Crystal & Symmetry & Theory & Result \\
\hline
SrCaMgPAs & Cmc21 & EV93 & mean electron mass 0.37 electron masses \\
ScZr4In & Cmmm & HSEsol & volume 22.5 Å³ per atom \\